First-principles data

According to r2SCAN+rVV10, the reaction O-H* + RuO4 → O-RuO3(OH)* at a full inhibitor layer of butyltrihydroxysilane (bound by Si(nBu)(OH)3 + H* → SiC4H11O2* + H2O; 2.8 per nm²), less one molecule per cell, on amorphous SiO₂ with 4.1 OH/nm² (1.45 nm² cell) (remark: not checked against measurements; one patch of a glass that a learned potential made; the slab has a lower form) has an apparent barrier (transition state vs. separated reactants) of 0.55 eV, an activation energy Ea referenced to the adsorbed state of 1.29 eV, a shift of the transition-state energy by the inhibitor, inhibited less uninhibited surface, each at its best site of -0.09 eV and a ΔEr for forming the adsorbed products from the non-interacting reactants of 0.25 eV.

At the r2SCAN+rVV10 level, the reaction O(surface) + F2(g) → 2 F(surface) + 1/2 O2(g) on rearranged form of fluorinated rutile TiO2(110), with terminal F and bridging F, after replacing 1.7 O per nm² by 2 F each (1.15 nm² cell) (remark: not checked against measurements; a rebuilt layer, which a real surface needn't reach; sensitive to the slab's thickness) shows a mean energy change of the reaction on going from zero to this coverage of -4.26 eV.

At the r2SCAN+rVV10 level, a surface Si atom (bonded to 3 Si, and to F of the adsorbate; 0.5 Å below the adsorbate-free surface's top heavy atom) beside intact adsorbed SiMe3F on clean Si(100)-p(2×2) with buckled dimers (coverage 0.85 per nm²) (remark: at best metastable, as a reacted form is lower) shows a smallest bond length d(Si–Si) of 2.35 Å, a length of the longest silicon–silicon bond of 2.40 Å and a distance from surface Si to the bonded F atom of the adsorbate of 1.96 Å.

At the rev-vdW-DF2 level, MoO₂* dissociation to MoO* + O* on Si/Mo(321) with 16.2 Si atoms/nm² (1.11 nm² cell) (remark: this method puts whole depositions too far uphill; the surface itself rearranges) shows an energy change of the surface reaction, each species adsorbed on its own of -0.01 eV.